Relaxed structures from a DFT study of these cases:
- interstitial Cl in NbAl3 (I4/mmm)
- a neutral Al vacancy in NbAl3 (I4/mmm); the lowest of the inequivalent Al sites
- Cl trapped at a vacancy of Al in NbAl3 (I4/mmm); the lowest of the inequivalent Al sites
- a neutral Nb vacancy in NbAl3 (I4/mmm)
- Cl trapped at a vacancy of Nb in NbAl3 (I4/mmm)
- Cl migration by the interstitial mechanism in NbAl3 (I4/mmm)

They can include metastable forms, forms that only their symmetry keeps from distorting, and reference structures, such as a clean host or a free molecule. Many lattices were held, and may come from another functional. Learned potentials proposed many of the starting structures, and made any amorphous part.

A supercell (81 Al, 1 Cl and 27 Nb atoms), relaxed in r2SCAN:
109
Lattice="0 -11.5035 0 -11.5035 0 0 5.7518 -5.7518 -12.8684" pbc="T T T"
Nb -1.92 -17.243 -12.863
Nb 1.893 -17.234 -12.862
Nb -5.739 -13.423 -12.863
Nb 1.907 -13.424 -12.861
Nb -5.729 -9.613 -12.858
Nb -1.92 -9.596 -12.861
Al -3.836 -15.339 -12.843
Al -0.01 -15.325 -12.826
Al 3.833 -15.313 -12.815
Al -3.821 -11.514 -12.824
Al -0.018 -11.521 -12.821
Nb 1.872 -9.633 -12.803
Al -3.811 -7.67 -12.811
Al -0.037 -7.676 -12.656
Al 3.841 -7.661 -12.65
Al 3.827 -11.543 -12.641
Al -5.746 -15.335 -10.725
Al -1.924 -15.336 -10.724
Al 1.907 -15.334 -10.722
Al -3.832 -13.428 -10.723
Al -0.007 -13.427 -10.716
Al 3.832 -13.441 -10.69
Al -5.733 -11.513 -10.703
Al -1.923 -11.51 -10.715
Al 1.888 -11.51 -10.7
Al -3.831 -9.597 -10.722
Al -0.006 -9.614 -10.702
Al 3.833 -9.599 -10.681
Al -5.732 -7.673 -10.703
Al -1.936 -7.672 -10.691
Al 1.903 -7.671 -10.682
Al -3.831 -5.746 -10.725
Al -0.01 -5.734 -10.705
Al 3.831 -5.731 -10.704
Nb -3.846 -15.349 -8.606
Al -5.75 -13.423 -8.575
Al -1.92 -13.424 -8.574
Al 1.917 -13.424 -8.574
Nb -7.667 -11.507 -8.574
Nb -3.845 -11.495 -8.601
Nb 0.003 -11.5 -8.589
Al -5.753 -9.585 -8.571
Al -1.921 -9.586 -8.575
Al 1.915 -9.588 -8.565
Nb -3.839 -7.666 -8.583
Nb -0.003 -7.667 -8.576
Nb 3.834 -7.669 -8.585
Al -5.754 -5.754 -8.58
Al -1.919 -5.75 -8.577
Al 1.919 -5.753 -8.571
Nb 0.008 -3.845 -8.602
Nb 3.837 -3.838 -8.583
Al -3.831 -13.408 -6.492
Al 0.032 -13.419 -6.483
Al -1.916 -11.469 -6.483
Al -3.838 -5.755 -6.458
Al -5.755 -3.838 -6.458
Al -1.905 -3.831 -6.493
Al -7.669 -13.419 -6.44
Al -5.75 -11.498 -6.447
Al 1.921 -11.499 -6.444
Al -7.668 -9.585 -6.444
Al -3.84 -9.583 -6.445
Al 0.004 -9.581 -6.445
Al -5.752 -7.667 -6.445
Al -1.916 -7.668 -6.441
Al 1.919 -7.668 -6.444
Al -7.668 -5.751 -6.444
Al 0.005 -5.75 -6.449
Al 1.92 -3.84 -6.445
Nb -1.881 -13.383 -4.567
Al -3.848 -3.848 -4.38
Nb -5.757 -13.417 -4.304
Al -7.669 -11.497 -4.321
Al -3.846 -11.497 -4.285
Al 0.008 -11.495 -4.298
Nb -9.58 -9.579 -4.3
Nb -5.758 -9.571 -4.302
Nb -1.918 -9.568 -4.29
Al -7.667 -7.667 -4.32
Al -3.837 -7.663 -4.3
Al 0.007 -7.668 -4.321
Nb -9.57 -5.758 -4.302
Nb -5.763 -5.762 -4.305
Nb -1.914 -5.759 -4.306
Al -7.664 -3.836 -4.298
Al 0.007 -3.847 -4.288
Nb -9.571 -1.918 -4.289
Cl -2.251 -2.279 -2.307
Al -9.539 -11.465 -2.156
Al -5.836 -11.355 -2.159
Al 0.036 -9.539 -2.156
Al 0.154 -5.836 -2.16
Al -1.889 -11.304 -2.096
Al -7.693 -9.55 -2.148
Al -3.85 -9.543 -2.15
Al -9.548 -7.694 -2.148
Al -5.779 -7.684 -2.143
Al -1.911 -7.631 -2.12
Al -7.682 -5.776 -2.143
Al -3.927 -5.798 -2.15
Al -5.794 -3.917 -2.148
Al -9.546 -3.85 -2.149
Al -7.635 -1.911 -2.12
Al 0.202 -1.883 -2.093
Al -1.844 -4.383 -1.976
Al -4.355 -1.837 -1.984
Nb -0.004 -11.507 -0.029
Nb -7.675 -7.676 0

A supercell (81 Al, 1 Cl and 27 Nb atoms), relaxed in r2SCAN:
109
Lattice="0 -11.5035 0 -11.5035 0 0 5.7518 -5.7518 -12.8684" pbc="T T T"
Nb -1.899 -17.245 -12.853
Nb 1.898 -17.245 -12.853
Nb -5.752 -13.446 -12.863
Nb -1.91 -13.425 -12.859
Nb 1.91 -13.425 -12.859
Al -3.832 -11.51 -12.865
Al 3.832 -11.51 -12.863
Nb -5.752 -17.235 -12.839
Al -3.824 -15.337 -12.844
Al 0 -15.334 -12.839
Al 3.824 -15.338 -12.844
Al 0 -11.502 -12.842
Al -3.825 -7.645 -12.81
Al 3.825 -7.644 -12.815
Nb -5.754 -9.627 -12.6
Al -5.752 -15.335 -10.713
Al -1.914 -15.334 -10.713
Al 1.914 -15.335 -10.713
Al -3.83 -13.422 -10.711
Al 0 -13.415 -10.718
Al 3.829 -13.423 -10.711
Al -5.752 -11.54 -10.675
Al -1.917 -11.502 -10.717
Al 1.917 -11.503 -10.717
Al -3.827 -9.593 -10.674
Al 0 -9.585 -10.724
Al 3.824 -9.592 -10.675
Al -5.752 -7.668 -10.662
Al -1.916 -7.662 -10.709
Al 1.915 -7.662 -10.71
Al 0 -5.751 -10.715
Al -3.829 -5.745 -10.7
Al 3.828 -5.745 -10.7
Nb 0 -15.335 -8.574
Al -5.752 -13.418 -8.576
Al -1.918 -13.416 -8.593
Al 1.918 -13.416 -8.592
Nb -3.829 -11.505 -8.564
Nb 0 -11.493 -8.59
Nb 3.829 -11.505 -8.565
Al -5.752 -9.579 -8.58
Al -1.921 -9.579 -8.59
Al 1.92 -9.579 -8.591
Nb -7.678 -7.654 -8.555
Nb -3.826 -7.654 -8.554
Nb 0 -7.661 -8.579
Al -5.752 -5.748 -8.576
Al -1.916 -5.746 -8.582
Al 1.915 -5.747 -8.583
Nb -3.833 -3.833 -8.576
Nb 3.832 -3.833 -8.576
Al 0 -13.41 -6.488
Al -1.951 -11.491 -6.466
Al 1.951 -11.491 -6.466
Al 0 -9.55 -6.481
Al 0 -5.772 -6.455
Al -5.751 -3.827 -6.456
Al -1.939 -3.828 -6.465
Al 1.938 -3.828 -6.466
Al -7.665 -13.401 -6.441
Al -3.838 -13.402 -6.441
Al -5.752 -11.496 -6.444
Al -7.662 -9.573 -6.439
Al -3.841 -9.573 -6.438
Al -5.752 -7.665 -6.434
Al -1.928 -7.669 -6.434
Al 1.927 -7.669 -6.434
Al -7.662 -5.755 -6.441
Al -3.842 -5.755 -6.44
Al 0 -11.453 -4.594
Al 0 -3.844 -4.524
Al -7.648 -3.826 -4.4
Al -3.856 -3.827 -4.394
Nb -9.556 -13.37 -4.338
Nb -5.752 -13.414 -4.294
Nb -1.947 -13.372 -4.335
Al -7.652 -11.487 -4.339
Al -3.852 -11.488 -4.338
Nb -9.573 -9.58 -4.298
Nb -5.752 -9.574 -4.29
Nb -1.931 -9.58 -4.298
Al -7.666 -7.67 -4.321
Al -3.838 -7.67 -4.321
Al 0 -7.694 -4.328
Nb -9.584 -5.758 -4.273
Nb -5.752 -5.759 -4.295
Nb -1.919 -5.756 -4.271
Al -0.002 -1.218 -2.357
Al -0.001 -9.632 -2.169
Al -0.002 -5.942 -2.178
Al -9.293 -3.92 -2.239
Al -2.197 -3.919 -2.234
Al -5.754 -3.837 -2.172
Al -5.751 -11.493 -2.149
Al -9.425 -11.426 -2.128
Al -2.082 -11.426 -2.128
Al -7.623 -9.554 -2.144
Al -3.881 -9.554 -2.144
Al -9.563 -7.715 -2.135
Al -5.751 -7.688 -2.142
Al -1.942 -7.716 -2.134
Al -7.607 -5.833 -2.136
Al -3.896 -5.828 -2.137
Al -7.649 -1.891 -2.145
Al -3.856 -1.894 -2.145
Cl 0.017 -3.337 -1.994
Nb -7.67 -3.832 -0.004
Nb -3.834 -3.832 -0.005
Al -5.752 -1.919 -0.003

A supercell (81 Al, 1 Cl and 27 Nb atoms), relaxed in r2SCAN:
109
Lattice="0 -11.5035 0 -11.5035 0 0 5.7518 -5.7518 -12.8684" pbc="T T T"
Nb -5.751 -13.408 -12.865
Nb 1.916 -13.409 -12.865
Al -3.78 -11.536 -12.854
Al -0.054 -11.535 -12.853
Al -3.78 -7.636 -12.853
Al -0.055 -7.636 -12.853
Nb -5.751 -5.764 -12.866
Nb 1.917 -5.764 -12.866
Nb -5.516 -9.585 -12.77
Nb 1.683 -9.584 -12.77
Al 3.834 -11.587 -12.462
Al 3.834 -7.589 -12.466
Al -5.735 -15.338 -10.73
Al -1.917 -15.338 -10.726
Al 1.901 -15.338 -10.73
Al 3.835 -13.474 -10.66
Al -3.827 -13.435 -10.719
Al -0.008 -13.435 -10.719
Al -5.684 -11.496 -10.682
Al -1.917 -11.525 -10.704
Al 1.849 -11.496 -10.683
Al -3.782 -9.586 -10.682
Al -0.052 -9.586 -10.682
Al -5.684 -7.675 -10.683
Al 1.85 -7.676 -10.683
Al -1.917 -7.647 -10.704
Al -3.826 -5.737 -10.719
Al -0.008 -5.737 -10.719
Al 3.835 -5.7 -10.662
Al 3.835 -9.586 -10.616
Al -5.748 -13.42 -8.572
Al -1.917 -13.427 -8.584
Al 1.914 -13.42 -8.571
Nb -7.669 -11.503 -8.571
Nb -3.825 -11.514 -8.561
Nb -0.009 -11.514 -8.561
Al -1.917 -9.586 -8.57
Nb -7.669 -7.67 -8.57
Nb -3.824 -7.658 -8.561
Nb -0.009 -7.659 -8.561
Al -5.748 -5.753 -8.572
Al 1.914 -5.753 -8.573
Al -1.917 -5.745 -8.583
Nb -3.836 -3.835 -8.58
Nb 0.002 -3.834 -8.58
Nb 3.835 -3.834 -8.578
Al -5.737 -9.586 -8.546
Al 1.903 -9.586 -8.545
Al -3.849 -13.405 -6.461
Al 0.015 -13.404 -6.462
Al -3.849 -5.768 -6.461
Al 0.015 -5.768 -6.462
Al -5.779 -3.835 -6.461
Al -1.917 -3.834 -6.49
Al 1.946 -3.834 -6.462
Al -7.668 -13.404 -6.435
Al -5.756 -11.497 -6.433
Al -1.917 -11.486 -6.445
Al 1.922 -11.496 -6.433
Al -7.669 -9.586 -6.431
Al -3.836 -9.586 -6.424
Al 0.001 -9.586 -6.424
Al -5.756 -7.676 -6.434
Al -1.917 -7.686 -6.445
Al 1.922 -7.676 -6.434
Al -7.669 -5.768 -6.435
Al 0.087 -3.835 -4.451
Nb -1.916 -13.376 -4.354
Nb -1.917 -5.796 -4.354
Al -3.92 -3.834 -4.445
Nb -9.566 -13.403 -4.313
Nb -5.773 -13.403 -4.313
Al -7.669 -11.492 -4.296
Al -3.851 -11.487 -4.286
Al 0.016 -11.486 -4.286
Nb -9.582 -9.586 -4.291
Nb -5.756 -9.586 -4.291
Nb -1.917 -9.586 -4.282
Al -7.669 -7.681 -4.296
Al -3.851 -7.686 -4.286
Al 0.016 -7.686 -4.287
Nb -9.565 -5.769 -4.313
Nb -5.773 -5.769 -4.314
Al -7.669 -3.834 -4.289
Al -1.912 -3.834 -2.842
Al -9.575 -11.486 -2.15
Al -5.762 -11.487 -2.151
Al -9.575 -7.686 -2.151
Al -5.763 -7.686 -2.151
Al -7.669 -5.758 -2.152
Al -3.905 -5.772 -2.181
Al 0.07 -5.773 -2.181
Al -9.574 -3.834 -2.17
Al -5.764 -3.834 -2.169
Al -7.669 -1.911 -2.152
Al -3.902 -1.898 -2.179
Al 0.069 -1.897 -2.18
Al -1.917 -11.553 -2.119
Al -7.669 -9.587 -2.145
Al -3.815 -9.586 -2.143
Al -0.02 -9.586 -2.143
Al -1.918 -7.618 -2.119
Cl -1.916 -3.846 -0.791
Nb -7.67 -11.478 0.001
Al -9.596 -9.586 -0.003
Al -5.742 -9.587 -0.003
Al -1.917 -9.586 -0.009
Nb -7.668 -7.694 0.001
Nb -7.669 -3.835 -0.005

A supercell (80 Al, 1 Cl and 27 Nb atoms), relaxed in r2SCAN:
108
Lattice="0 -11.5035 0 -11.5035 0 0 5.7518 -5.7518 -12.8684" pbc="T T T"
Nb 1.929 -9.578 -12.867
Cl 3.833 -7.669 -12.867
Al -5.746 -15.335 -10.723
Al -1.917 -15.336 -10.724
Al 1.912 -15.334 -10.723
Al -3.832 -13.421 -10.724
Al -0.002 -13.421 -10.724
Al 3.835 -13.422 -10.72
Al -5.746 -11.508 -10.723
Al -1.917 -11.506 -10.724
Al 1.913 -11.508 -10.723
Al -3.83 -9.592 -10.724
Al -0.003 -9.592 -10.723
Al 3.835 -9.626 -10.66
Al -5.714 -7.67 -10.659
Al -1.917 -7.67 -10.72
Al 1.881 -7.67 -10.66
Al -3.83 -5.748 -10.723
Al -0.004 -5.747 -10.723
Al 3.835 -5.714 -10.659
Nb -3.831 -15.335 -8.579
Nb -0.003 -15.335 -8.579
Al -5.75 -13.421 -8.574
Al -1.917 -13.421 -8.575
Al 1.916 -13.421 -8.574
Nb -7.668 -11.51 -8.568
Nb -3.831 -11.508 -8.579
Nb -0.003 -11.508 -8.579
Al -5.745 -9.594 -8.553
Al -1.917 -9.589 -8.574
Al 1.911 -9.594 -8.553
Nb -3.829 -7.67 -8.569
Nb -0.005 -7.669 -8.569
Nb 3.835 -7.67 -8.593
Al -1.917 -5.75 -8.574
Al -5.744 -5.745 -8.553
Al 1.911 -5.745 -8.553
Nb -7.669 -3.829 -8.569
Al -7.668 -13.421 -6.433
Al -3.835 -13.421 -6.439
Al 0.001 -13.421 -6.439
Al -5.751 -11.504 -6.433
Al -1.917 -11.503 -6.439
Al 1.918 -11.504 -6.433
Al -7.669 -9.588 -6.427
Al -3.834 -9.587 -6.433
Al 0 -9.587 -6.433
Al -5.751 -7.669 -6.427
Al -1.917 -7.67 -6.433
Al 1.917 -7.67 -6.427
Al -7.668 -5.752 -6.427
Al -3.834 -5.753 -6.433
Al 0 -5.752 -6.433
Al -5.751 -3.835 -6.433
Al -1.917 -3.836 -6.439
Al 1.918 -3.835 -6.433
Nb -9.58 -13.422 -4.298
Nb -5.757 -13.421 -4.298
Al -7.669 -11.502 -4.292
Al -3.841 -11.497 -4.313
Al 0.007 -11.497 -4.313
Nb -9.582 -9.584 -4.288
Nb -5.755 -9.583 -4.287
Nb -1.917 -9.581 -4.298
Al -7.669 -7.67 -4.291
Al -3.836 -7.669 -4.292
Al 0.002 -7.67 -4.292
Nb -9.582 -5.756 -4.287
Nb -5.755 -5.756 -4.288
Nb -1.917 -5.758 -4.298
Al -7.669 -3.837 -4.293
Al -3.841 -3.842 -4.313
Al 0.007 -3.842 -4.313
Nb -1.917 -1.917 -4.273
Al -1.917 -11.467 -2.206
Al -1.917 -3.873 -2.207
Al -3.872 -1.918 -2.207
Al 0.038 -1.918 -2.207
Al -9.582 -11.5 -2.144
Al -5.756 -11.499 -2.143
Al -7.669 -9.585 -2.143
Al -3.839 -9.582 -2.143
Al 0.005 -9.583 -2.144
Al -9.584 -7.67 -2.143
Al -5.754 -7.669 -2.143
Al -1.917 -7.67 -2.147
Al -7.669 -5.754 -2.143
Al -3.839 -5.756 -2.143
Al 0.005 -5.756 -2.143
Al -9.582 -3.84 -2.143
Al -5.755 -3.84 -2.143
Al -7.668 -1.918 -2.147
Al -9.579 -9.581 0.001
Al -5.757 -9.581 0.001
Al -1.917 -9.6 0.001
Nb -7.669 -7.67 0.001
Nb -3.833 -7.669 0.001
Nb -0.001 -7.671 0.001
Al -9.58 -5.758 0.001
Al -5.758 -5.759 0.001
Al -1.916 -5.741 0.001
Nb -7.667 -3.834 0.001
Nb -0.008 -3.826 0.001
Al -9.598 -1.918 0.001
Al -5.738 -1.918 0.001
Nb -7.669 -0.002 0.001
Nb -3.826 -0.008 0.001
Nb -0.009 -0.011 0.001

A supercell (80 Al, 1 Cl and 27 Nb atoms), relaxed in r2SCAN:
108
Lattice="0 -11.5035 0 -11.5035 0 0 5.7518 -5.7518 -12.8684" pbc="T T T"
Al 0 -15.343 -12.862
Nb -5.752 -13.425 -12.864
Nb -1.911 -13.425 -12.856
Nb 1.91 -13.424 -12.856
Al -0.001 -11.507 -12.862
Nb -1.915 -9.591 -12.861
Nb 1.914 -9.591 -12.861
Nb -1.915 -5.756 -12.861
Nb 1.913 -5.756 -12.861
Nb -5.752 -17.222 -12.838
Al -3.831 -15.33 -12.841
Al 3.829 -15.33 -12.842
Al -3.83 -11.52 -12.842
Al 3.83 -11.52 -12.841
Nb -5.752 -9.627 -12.84
Al -3.85 -7.673 -12.842
Al 3.848 -7.673 -12.842
Al -5.752 -15.344 -10.723
Al -1.918 -15.342 -10.721
Al 1.917 -15.342 -10.72
Al -3.839 -13.425 -10.717
Al -0.001 -13.425 -10.722
Al 3.837 -13.425 -10.717
Al -5.753 -11.506 -10.723
Al -1.918 -11.508 -10.721
Al 1.917 -11.508 -10.721
Al -3.843 -9.593 -10.72
Al -0.001 -9.588 -10.723
Al 3.841 -9.592 -10.72
Al -5.753 -7.673 -10.722
Al -1.921 -7.673 -10.718
Al 1.92 -7.673 -10.718
Al -3.843 -5.754 -10.72
Al 0 -5.758 -10.723
Al 3.841 -5.753 -10.72
Al -5.753 -13.425 -8.593
Al -1.923 -13.425 -8.603
Al 1.922 -13.425 -8.603
Nb -3.835 -11.508 -8.573
Nb -0.001 -11.507 -8.569
Nb 3.833 -11.508 -8.572
Al -5.753 -9.59 -8.58
Al -1.924 -9.586 -8.589
Al 1.922 -9.586 -8.588
Nb -7.668 -7.673 -8.573
Nb -3.837 -7.674 -8.573
Nb -0.001 -7.673 -8.576
Al -5.752 -5.757 -8.58
Al -1.924 -5.761 -8.589
Al 1.922 -5.761 -8.589
Nb -7.67 -3.839 -8.573
Nb -3.834 -3.839 -8.572
Nb 0 -3.84 -8.569
Al -7.653 -13.425 -6.454
Al -3.852 -13.425 -6.454
Al -0.001 -13.425 -6.493
Al -1.946 -11.501 -6.45
Al 1.944 -11.5 -6.45
Al -0.001 -9.557 -6.456
Al -0.001 -5.79 -6.456
Al -1.945 -3.846 -6.451
Al 1.945 -3.846 -6.451
Al -5.752 -11.502 -6.431
Al -7.664 -9.585 -6.429
Al -3.841 -9.585 -6.429
Al -5.752 -7.674 -6.429
Al -1.933 -7.674 -6.429
Al 1.931 -7.673 -6.429
Al -7.664 -5.763 -6.429
Al -3.841 -5.762 -6.429
Al -5.752 -3.845 -6.431
Al 0 -11.424 -4.479
Al -0.001 -3.922 -4.483
Al -7.676 -11.511 -4.289
Al -3.828 -11.51 -4.289
Nb -9.585 -9.584 -4.285
Nb -5.753 -9.595 -4.286
Nb -1.92 -9.584 -4.285
Al -7.664 -7.674 -4.29
Al -3.841 -7.674 -4.289
Al -0.001 -7.673 -4.26
Nb -9.585 -5.763 -4.286
Nb -5.752 -5.752 -4.286
Nb -1.92 -5.762 -4.286
Al -7.676 -3.837 -4.29
Al -3.829 -3.837 -4.29
Nb -5.752 -1.922 -4.288
Nb -1.893 -1.921 -4.298
Nb 1.891 -1.922 -4.297
Cl 0 -1.926 -2.582
Al -5.752 -11.511 -2.143
Al -9.55 -11.446 -2.111
Al -1.954 -11.447 -2.111
Al -7.653 -9.576 -2.136
Al -3.851 -9.577 -2.136
Al -0.001 -9.62 -2.138
Al -9.594 -7.673 -2.129
Al -5.753 -7.674 -2.142
Al -1.911 -7.673 -2.129
Al -7.653 -5.771 -2.137
Al -3.852 -5.771 -2.137
Al -0.001 -5.727 -2.138
Al -9.549 -3.901 -2.112
Al -1.956 -3.902 -2.112
Al -5.752 -3.836 -2.144
Al -7.691 -1.922 -2.132
Al -3.814 -1.921 -2.132
Al -5.752 -1.921 -0.008

A supercell (81 Al, 1 Cl and 26 Nb atoms), relaxed in r2SCAN:
108
Lattice="0 -11.5035 0 -11.5035 0 0 5.7518 -5.7518 -12.8684" pbc="T T T"
Cl -5.751 -5.753 -11.869
Al -1.89 -15.3 -10.746
Al 1.892 -15.301 -10.746
Al -5.75 -15.151 -10.658
Al -3.796 -13.394 -10.746
Al 0.001 -13.405 -10.727
Al 3.797 -13.396 -10.746
Al -5.751 -11.504 -10.706
Al -1.901 -11.504 -10.727
Al 1.901 -11.505 -10.727
Al -3.796 -9.613 -10.746
Al 0 -9.603 -10.727
Al 3.796 -9.614 -10.746
Al -5.752 -7.857 -10.656
Al -1.891 -7.707 -10.746
Al 1.891 -7.708 -10.746
Al -3.646 -5.752 -10.657
Al 0 -5.752 -10.706
Al 3.647 -5.752 -10.657
Nb -3.838 -15.342 -8.616
Nb 0 -15.326 -8.572
Nb 3.838 -15.342 -8.616
Al -1.914 -13.418 -8.575
Al 1.914 -13.418 -8.576
Nb -3.822 -11.504 -8.572
Nb 0 -11.504 -8.57
Nb 3.822 -11.504 -8.572
Al -1.914 -9.59 -8.576
Al 1.915 -9.59 -8.575
Nb -3.838 -7.666 -8.616
Nb 0.001 -7.682 -8.572
Nb 3.838 -7.666 -8.616
Al -5.751 -5.752 -8.562
Al -5.752 -13.393 -8.525
Al -5.751 -9.615 -8.525
Al -1.889 -5.753 -8.525
Al 1.89 -5.752 -8.525
Al -7.673 -13.414 -6.436
Al -3.829 -13.413 -6.436
Al 0.001 -13.413 -6.431
Al -5.751 -11.504 -6.424
Al -1.909 -11.504 -6.431
Al 1.909 -11.504 -6.431
Al -7.674 -9.595 -6.436
Al -3.829 -9.594 -6.435
Al 0 -9.595 -6.431
Al -5.752 -7.668 -6.44
Al -1.909 -7.674 -6.435
Al 1.91 -7.675 -6.436
Al -7.667 -5.752 -6.44
Al -3.836 -5.752 -6.44
Al 0 -5.752 -6.424
Al -5.751 -3.837 -6.44
Al -1.909 -3.83 -6.436
Al 1.91 -3.83 -6.435
Nb -5.751 -13.425 -4.307
Al -7.668 -11.504 -4.276
Al -3.835 -11.504 -4.276
Nb -5.752 -9.583 -4.307
Nb -1.916 -9.588 -4.285
Nb 1.916 -9.588 -4.285
Al -7.67 -7.67 -4.299
Al -3.834 -7.67 -4.299
Al 0 -7.669 -4.276
Nb -5.751 -5.752 -4.311
Nb -1.92 -5.752 -4.307
Nb 1.921 -5.753 -4.307
Al -7.67 -3.834 -4.299
Al -3.833 -3.834 -4.299
Al 0 -3.835 -4.276
Nb -9.587 -1.917 -4.285
Nb -1.916 -1.916 -4.285
Al 0 -11.504 -4.223
Al -5.752 -11.504 -2.161
Al -7.658 -9.575 -2.151
Al -3.845 -9.575 -2.151
Al -9.574 -7.659 -2.151
Al -5.751 -7.664 -2.163
Al -1.929 -7.659 -2.151
Al -7.664 -5.752 -2.163
Al -3.839 -5.752 -2.163
Al 0 -5.752 -2.161
Al -9.574 -3.845 -2.151
Al -5.752 -3.84 -2.163
Al -1.929 -3.846 -2.151
Al -7.658 -1.93 -2.151
Al -3.845 -1.93 -2.151
Al -9.562 -11.504 -2.141
Al -1.94 -11.504 -2.141
Al 0 -9.563 -2.141
Al 0.001 -1.941 -2.141
Nb -7.651 -11.504 -0.004
Nb -3.852 -11.504 -0.004
Al -9.592 -9.593 -0.046
Al -5.752 -9.571 -0.015
Al -1.911 -9.593 -0.048
Nb -7.657 -7.657 -0.014
Nb -3.847 -7.656 -0.014
Nb 0 -7.651 -0.004
Al -9.57 -5.752 -0.015
Al -5.752 -5.752 -0.022
Al -1.932 -5.752 -0.015
Nb 0 -3.853 -0.004
Nb -7.656 -3.848 -0.014
Nb -3.846 -3.847 -0.014
Al -9.592 -1.912 -0.048
Al -5.751 -1.933 -0.015
Al -1.911 -1.911 -0.046
